DFT results

Compound; Functional; Remark; Interface separation energy [J/m²]
film of Ti₂O (011̄1) on RuAs₂ (010); r2SCAN+rVV10; this method failed a lab check: work of separation; 2.55